DFT results

r2SCAN on HSE06 geometries gives Hf on Si's site next to a vacancy of O in alpha-quartz SiO2 [P3221] (charge +1, spin 1/2, about C1 symmetry, nucleus: O with 2 Si at 1.59 to 1.64 Å, 1.59 Å from the atom with the most spin) (remark: this charge is never the stable one; in a test radical the isotropic part was over 25% off the all-electron value) an isotropic ¹⁷O HFCC of -56.6 MHz and a ¹⁷O anisotropic HFCC A_aniso (A∥ = A_iso + 2A_aniso) of -10.4 MHz.